[DFT-r2SCAN] NbMnGe (112̄1) surface (space group No. 189): r2SCAN-calculated hydrogen adsorption energy ΔE_H = -1.03 eV, r2SCAN-calculated adsorption energy E_ads for OH = -1.745 eV, r2SCAN adsorption energy of H relative to that of OH = 0.71 eV
[DFT-r2SCAN] AgAuZn2 (space group Fm-3m), (110) surface: r2SCAN-calculated hydrogen adsorption energy ΔE_H = 0.06 eV, r2SCAN-calculated adsorption energy E_ads for OOH = 3.009 eV, r2SCAN adsorption energy of H relative to that of OOH = -2.95 eV
[DFT-r2SCAN] Co₉Si₄B₂ (001) surface (space group No. 121): r2SCAN-calculated hydrogen adsorption energy ΔE_H = -0.455 eV, r2SCAN-calculated adsorption energy E_ads for CO = -1.97 eV, r2SCAN adsorption energy of H relative to that of CO = 1.52 eV
[DFT-r2SCAN] Pd₅Se (space group No. 12): r2SCAN-calculated hydrogen adsorption energy ΔE_H = -0.69 eV, r2SCAN-calculated adsorption energy E_ads for CO = -2.128 eV, r2SCAN adsorption energy of H relative to that of CO = 1.44 eV